Computed values

Formula & Symmetry & Functional & Remark & Result \\
\hline
HfZrIr2Sn2 & P-6 & r2SCAN meta-GGA & - & V/N 19 A^3/atom \\
niobium subnitride & I4_1/amd, No. 141 & r2SCAN meta-GGA & - & modulus of rigidity 121.2 GPa; elastic modulus (E) 313 GPa \\
Li5CuSe3 & Imm2, No. 44 & r2SCAN meta-GGA & - & computed band-gap energy 2.4 eV \\
CdPtCl4 & P-42c, No. 112 & HSE06 hybrid DFT & - & computed minimum direct band gap 2.44 eV \\
Eu2I3Cl & Pmc2_1, No. 26 & r²SCAN+rVV10 & - & modulus of rigidity 11 GPa; elastic modulus (E) 29 GPa \\
LaPdAuInSb & P4/nmm, No. 129 & r2SCAN meta-GGA & - & V/N 23 A^3/atom \\
(SCl2)(POCl3) & P-1, No. 2 & r²SCAN+D4 & - & ΔEf -0.9 eV atom⁻¹ \\
RbLuSe2 & R-3m & r²SCAN+rVV10 & - & calculated density 6.01 g/cc; energy above the lowest-energy combination of other phases -187 meV per atom; E_coh 4.68 eV atom⁻¹ \\
Cr2TiO5 & Cc, No. 9 & r²SCAN+rVV10 & - & net magnetization 0.0 μB per atom \\
LiCeMgHg & P4/nmm, No. 129 & r2SCAN meta-GGA & - & V/N 24 A^3/atom \\
monoclinic germanium monophosphide & - & r2SCAN meta-GGA & - & B0 25 GPa \\
MnNbSbO6 & P-42_1m, No. 113 & r²SCAN+U & - & ΔEf -2.3 eV atom⁻¹ \\
Na2TlTaTe4 & I-42m, No. 121 & HSEsol & - & computed minimum direct band gap 1.41 eV; calculated density 6.08 g/cc \\
Sr2Fe2O5 & Ima2 & a test of r²SCAN+U's magnetic order (no splitting calculated) & - & mean AM spin splitting at the HSE06 level 0.000 eV \\
Cs2PbCuCl6 & Fm-3m & r²SCAN+rVV10 & - & ΔEf -1.6 eV atom⁻¹ \\
LiFe2SbO6 & Fdd2, No. 43 & r²SCAN+U & - & computed minimum direct band gap 2.14 eV \\
ScRu2Si2 & Pbcm, No. 57 & r2SCAN meta-GGA & - & modulus of rigidity 103 GPa; elastic modulus (E) 264 GPa \\
ZnCP2 & I-42d, No. 122 & HSE06 hybrid DFT & - & computed band-gap energy 1.5 eV \\
KNd2NiO5 & Immm, No. 71 & r²SCAN+U & 4f moments left out & maximum local magnetic moment 1.26 Bohr magnetons; magnetisation μ0M 0.09 T; magnitude of the spin polarisation P at the Fermi energy 100 %; E(lowest non-FM order) − E(FM) 24 meV per magnetic atom \\
RbBi2BrF6 & P-3m1, No. 164 & HSE06 hybrid DFT & - & computed minimum direct band gap 5.17 eV \\
magnesium diiodide & Pbcn, No. 60 & HSE06 hybrid DFT & - & computed minimum direct band gap 3.15 eV \\
MnVS2 & R3m & r²SCAN+rVV10 & - & calculated density 3.94 g/cc; energy above the lowest-energy combination of other phases 103 meV per atom; E_coh 4.75 eV atom⁻¹ \\
LuAgTe2 & P-42_1m, No. 113 & r²SCAN+rVV10 & - & V/N 28 A^3/atom \\
BaAu2 & P6/mmm & r2SCAN meta-GGA & - & ΔEf -0.8 eV atom⁻¹ \\